PET-OMat-S (machine-learned potential) predicts that GaHfIn2 (#119) has a minimum optical phonon frequency ω_min at the Γ point (imaginary modes negative) of 62.60 cm⁻¹.

r2SCAN predicts that In2Ga4PAs5 (Pmm2) (-3.6% uniaxial strain along [001], other dimensions held) has a minimum optical phonon frequency ω_min at the Γ point (imaginary modes negative) of 51.33 cm⁻¹.

PET-MAD-S 1.6 (machine-learned potential) gives AsB4N2P (#25) a minimum optical phonon frequency ω_min at the Γ point (imaginary modes negative) of 213.7 cm⁻¹.

PBEsol+SOC predicts that CCsFO3Pb (#187) (+1% biaxial strain in the (0001) plane) has a minimum optical phonon frequency ω_min at the Γ point (imaginary modes negative) of -64.82 cm⁻¹.

HSE06 gives AlB2-type CrB2 (P6/mmm) (+1.5% biaxial strain in the (11-20) plane) a minimum optical phonon frequency ω_min at the Γ point (imaginary modes negative) of 404.3 cm⁻¹.

PBEsol gives GaPTi2 (#63) a minimum optical phonon frequency ω_min at the Γ point (imaginary modes negative) of 79.61 cm⁻¹.

r2SCAN+rVV10 gives FORu (#156) a minimum optical phonon frequency ω_min at the Γ point (imaginary modes negative) of 347.5 cm⁻¹.

LDA gives GaBiO4 (Cmmm) (+2.25% shear strain between [100] and [001]) (remark: doubtful) a minimum optical phonon frequency ω_min at the Γ point (imaginary modes negative) of 25.32 cm⁻¹.

SevenNet-l3i5 (machine-learned potential) gives MoMn3Ge2C2 (P3m1) a minimum optical phonon frequency ω_min at the Γ point (imaginary modes negative) of 60.53 cm⁻¹.

PBEsol predicts that Pb5Rh4Sn3 (#215) (-1.2% uniaxial strain along [110]) has a minimum optical phonon frequency ω_min at the Γ point (imaginary modes negative) of 48.21 cm⁻¹.

r2SCAN gives InPt5 (#189) (+1.6% biaxial strain in the (0001) plane) a minimum optical phonon frequency ω_min at the Γ point (imaginary modes negative) of 62.42 cm⁻¹.

r2SCAN+D3(BJ) gives FTi (#166) a minimum optical phonon frequency ω_min at the Γ point (imaginary modes negative) of 142.6 cm⁻¹.